RuV2NbO8 [Cmmm] by GGA-PBEsol -> net magnetic moment 0.04 μB/atom
In2ClBr, sheet, +2% biaxial strain in its plane by GLLB-SC -> mean electron effective mass 0.37 m_e
Ba2FeSnO6 [P4/mmm] by PET-OMat-S (machine-learned potential) -> volume 14.0 Å³/atom
Heusler TiCo2Sn [Fm-3m] by MACE-MPA-0 (machine-learned potential) -> bulk modulus 166 GPa
SbScS2Te [Imm2] by PET-OMAD-S (machine-learned potential) -> lowest optical phonon at the zone centre (negative if imaginary) -80.43 cm⁻¹
TiSiC2 [R3m] by GGA-PBE -> hole mass (harmonic mean over directions) 1.422 m_e, shear modulus (Hill average) 70.81 GPa, Young's modulus (Hill average) 187.8 GPa, elastic constant C11 340.0 GPa, elastic constant C12 102.0 GPa
CoPtCu [P3m1] by DFT-LDA -> density of states within about 0.2 eV of the Fermi level 0.945 states/eV per atom, mean Fermi velocity 3.642 10⁵ m/s, spin polarisation near the Fermi level -61.74 %, largest spin moment on one atom 1.679 μB
Mg4As2S [P3m1], ordered P3m1 structure with 25% unlike-atom pairs by GGA-PBEsol -> density of states within about 0.4 eV of the Fermi level 0.295 states/eV per atom, highest zone-centre vibration of the computed cell 413.9 cm⁻¹, energy relative to the P-6m2 order with 100% unlike pairs 98.95 meV/atom
MgPbS2 [R3m] by GGA-PBE -> lowest optical phonon at the zone centre (negative if imaginary) 36.35 cm⁻¹
Fe2OS [R3m] by GGA-PBE (remark: doubtful) -> density of states within about 0.2 eV of the Fermi level 0.541 states/eV per atom
K2Na6Ni5O10 [Cm] by PBE+U -> net magnetic moment 0.26 μB/atom
ordered Hf0.5Zr0.5O2 [P-4m2], under biaxial strain of +1.5% in the (001) plane by DFT-LDA -> volume 10.9 Å³/atom
Ga3NO3 [P63/m], under biaxial strain of +0.5% in the (0001) plane by GFN1-xTB (tight binding) -> volume 14.1 Å³/atom
ordered Mg0.5Zn0.5SnO3 [R3] by MACE-MPA-0 (machine-learned potential) -> formation energy -1.96 eV/atom
Hf4Pt3NiGe4 [R3m] by optB88-vdW -> hole mass (harmonic mean over directions) 0.405 m_e
MnFe3Co2Ni2 [Fmmm], +2% (001) biaxial strain, out-of-plane dimension fixed by GGA-PBE -> density of states within about 0.2 eV of the Fermi level 0.990 states/eV per atom, spin polarisation near the Fermi level -66.78 %, largest spin moment on one atom 3.181 μB, mean in-plane stress, positive in tension 7.546 GPa